Simulation summary

formula & symmetry & theory & result \\
\hline
Sr2HfVO6 & No. 12 & r2SCAN+U & largest spin moment within a sphere 0.77 μB \\
Pd2Au5Zn5 & No. 12 & r2SCAN & energy of formation -0.3 eV per atom \\
LaGdO3 & Pnma & r2SCAN & electrons per atom (filled shells, La 5d) 1.2; band centre from the valence band top (filled shells, La 5d) -1.90 eV; electrons per atom (filled shells, La 4f) 0.2; band centre from the valence band top (filled shells, La 4f) -1.13 eV; electrons per atom (filled shells, Gd 5d) 1.2; band centre from the valence band top (filled shells, Gd 5d) -2.02 eV \\
Sr6NiPt & P-31c & r2SCAN & electrons per atom (filled shells, Ni 3d) 9.2; band centre from the Fermi level (filled shells, Ni 3d) -1.28 eV; electrons per atom (filled shells, Pt 5d) 9.6; band centre from the Fermi level (filled shells, Pt 5d) -2.98 eV \\